Computed values

| compound | space group | case | method | remark | result |
|---|---|---|---|---|---|
| rhombohedral ordered Zr$_{0.5}$Ti$_{0.5}$C | R$\bar{3}$m | - | DFT (PBE) | - | electronic density of states near the Fermi level (within about 0.4 eV) 0.168 states/eV per atom |
| cubic Pd$_{7}$Li | Fm$\bar{3}$m | point defect Ga$_{Li}$, 1 of 4 replaced | DFT (PBE) | doubtful | electronic density of states near the Fermi level (within about 0.4 eV) 1.129 states/eV per atom |
| Ta3W3N4 | P4mm | O substituting for N (site 4 of 4), 25% O | DFT (PBEsol) | - | electronic density of states near the Fermi level (within about 0.4 eV) 0.323 states/eV per atom |
| hexagonal ordered Ta$_{0.5}$Nb$_{0.5}$S$_{2}$ | P$\bar{6}$m2 | - | rVV10 | doubtful | electronic density of states near the Fermi level (within about 0.4 eV) 0.673 states/eV per atom |
| monoclinic Ti$_{2}$WHfO$_{8}$ | Pm | point defect Sc$_{Ti}$ (site 1 of 2), 1 of 8 replaced | DFT (r2SCAN) | doubtful | electronic density of states near the Fermi level (within about 0.4 eV) 0.162 states/eV per atom |
| β-AgLi | Pm$\bar{3}$m | - | LAK | - | electronic density of states near the Fermi level (within about 0.4 eV) 0.258 states/eV per atom |
| trigonal Pt$_{3}$SnS$_{2}$Se$_{6}$ | P3m1 | point defect Cl$_{Se}$ (site 6 of 6), 4.17% Cl-doped | r2SCAN+D3(BJ) | - | electronic density of states near the Fermi level (within about 0.4 eV) 0.139 states/eV per atom |
| monoclinic PbSnSi$_{4}$C$_{3}$Ge$_{3}$ | Cm | - | DFT (r2SCAN) | - | electronic density of states near the Fermi level (within about 0.4 eV) 0.215 states/eV per atom |
| B2 TlCa | - | - | DFT (PBEsol) | - | electronic density of states near the Fermi level (within about 0.4 eV) 0.491 states/eV per atom |
| hexagonal Al$_{5}$Mo | P6$_{3}$22 | - | DFT-LDA | - | electronic density of states near the Fermi level (within about 0.4 eV) 0.199 states/eV per atom |
| trigonal ordered Sn$_{0.5}$Ge$_{0.5}$ | P3m1 | point defect Bi$_{Sn}$ (next to 4 Sn), 1 of 12 replaced | RPBE | - | electronic density of states near the Fermi level (within about 0.4 eV) 0.177 states/eV per atom |
| CoNi | P-6m2 | Au substituting for Co, 1 in 18 | DFT (r2SCAN) | - | electronic density of states near the Fermi level (within about 0.4 eV) 0.978 states/eV per atom; spin polarization near the Fermi level -69.86 %; net spin magnetization integrated over the cell 42.98 μB; highest spin moment of any atom 1.889 μB |
| orthorhombic W$_{3}$TaSi$_{8}$ | Fmmm | point defect Al$_{Si}$ (next to 5 Si, 1 Ta and 4 W), 1 of 16 replaced | DFT (PBE) | - | electronic density of states near the Fermi level (within about 0.4 eV) 0.258 states/eV per atom |
| monoclinic GeSiCSn | Pm | point defect B$_{C}$ (next to 3 Si and 1 Sn), 8.33% B-doped | vdW-DF-cx | - | electronic density of states near the Fermi level (within about 0.4 eV) 0.081 states/eV per atom |
| orthorhombic In$_{2}$Cu$_{3}$Pd$_{3}$ | Pmm2 | - | DFT-LDA | - | electronic density of states near the Fermi level (within about 0.4 eV) 0.332 states/eV per atom |
| tetragonal Au | I4/mmm | point defect V$_{Au}^{×}$, biaxially strained by +1.6% in the (001) plane, cell of 27 atoms | DFT (PBEsol) | - | electronic density of states near the Fermi level (within about 0.4 eV) 0.256 states/eV per atom |
| tetragonal SiGe$_{2}$C | P$\bar{4}$m2 | - | DFT (PBEsol) | - | electronic density of states near the Fermi level (within about 0.4 eV) 0.096 states/eV per atom; energy of mixing ΔE$_{mix}$ (reference states: Ge$_{3}$C and Si$_{3}$C, both in space group P$\bar{4}$m2) 71.03 meV per atom |
| orthorhombic PtSi | Pnma | (010) slab, 7.3-Å-thick slab | DFT (PBEsol) | - | electronic density of states near the Fermi level (within about 0.4 eV) 0.398 states/eV per atom |
| rhombohedral SbAs$_{4}$P$_{3}$ | R3m | - | DFT (PBE) | - | electronic density of states near the Fermi level (within about 0.4 eV) 0.184 states/eV per atom |
| trigonal Ga$_{3}$AsSb$_{2}$ | P3m1 | - | DFT (PBEsol) | doubtful | electronic density of states near the Fermi level (within about 0.4 eV) 0.046 states/eV per atom |
| W3Mo3B2P2 | Amm2 | - | TPSS | - | electronic density of states near the Fermi level (within about 0.4 eV) 0.557 states/eV per atom |
| orthorhombic Al$_{2}$Mo$_{3}$Nb$_{3}$ | Pmm2 | point defect Ge$_{Al}$ (site 1 of 2), 25% Ge-doped | DFT (PBEsol) | doubtful | electronic density of states near the Fermi level (within about 0.4 eV) 0.710 states/eV per atom |
| fcc Co | - | point defect C$_{i}^{×}$, 27 atoms per supercell | DFT (PBEsol) | - | electronic density of states near the Fermi level (within about 0.4 eV) 1.034 states/eV per atom; spin polarization near the Fermi level -61.83 %; net spin magnetization integrated over the cell 41.41 μB; highest spin moment of any atom 1.705 μB |
| NbIrSi | Pnma | - | DFT (r2SCAN) | - | electronic density of states near the Fermi level (within about 0.4 eV) 0.335 states/eV per atom |